Calculated properties

formula; symmetry; system; method; remark; result
the reaction SiH2Cl* → SiH2* + Cl* on Cu(111); -; -; r²SCAN+rVV10//rev-vdW-DF2; the same calculation in rev-vdW-DF2 missed its lab check; E_a from the adsorbed reactant 0.23 eV
Sr and Hf co-doped wurtzite GaN (4.17% and 4.17% of cation sites, respectively); -; stress-free, Ga44Sr2Hf2N48 SQS supercell, one configuration; r²SCAN+rVV10; not checked against measurements; open-circuit longitudinal sound velocity along the c axis 7.44 km/s
α-cristobalite SiO2(101) with 4.9 single Si-OH groups per nm²; -; reaction O-H* + HfCp2Cl2 → O-Hf(C5H5)2Cl* + HCl (first ligand exchange), lateral cell area of 1.63 nm²; r²SCAN+rVV10; -; Hf-O bond length of the newly formed bond in the product 1.98 angstrom
the reaction AlH(Me-amd)* → Al(Me-amd)* + H* on Al/Ni-terminated NiAl(110); -; Me-amd: N,N'-dimethylacetamidinate; RPBE//rev-vdW-DF2; -; E_a from the adsorbed reactant 0.13 eV
lanthanum diiodide (LaI2); I4/mmm; at the r2SCAN equilibrium geometry; r²SCAN + Boltzmann transport with a constant mean free path; "not checked against measurements; without dispersion, so weakly bound layers or chains may lie too far apart"; "transverse ordinary magnetoresistance Δρ/ρ_0 (three-axis mean, B × mean free path = 100 T·nm) 0.27 %; transverse ordinary magnetoresistance Δρ/ρ_0 (three-axis mean, B × mean free path = 1000 T·nm) 17 %; longitudinal orbital MR ratio [ρ(B) − ρ(0)]/ρ(0) at Bℓ = 100 T nm, three-axis mean 0.29 %; longitudinal orbital MR ratio [ρ(B) − ρ(0)]/ρ(0) at Bℓ = 1000 T nm, three-axis mean 17 %"
scission of surface-bound CH3CH into surface-bound CH3 and CH on the Al termination of θ-CuAl2(001); -; -; r²SCAN+rVV10//rev-vdW-DF2; the same calculation in rev-vdW-DF2 missed its lab check; E_a from the adsorbed reactant 1.71 eV
diamond cubic Si; Fd-3m; B on Si's site next to In on Si's site, charge -1, spin 1/2, about C3v symmetry, nucleus: Si with 1 B at 2.04 Å and 3 Si at 2.39 Å, 2.04 Å from the atom with the most spin, mean of 3 alike; PBEsol on HSE06 geometries; -; net spin within the atom's Voronoi cell 0.017 electrons
RhCl(PF3)2 + Si → Rh(PF3)2 + SiCl reaction with all species adsorbed on Rh(111); -; -; r²SCAN+rVV10//rev-vdW-DF2; "this method puts whole depositions too far uphill; the slab's lower magnetic state isn't used"; ΔE of reaction with adsorbates at infinite separation 0.02 eV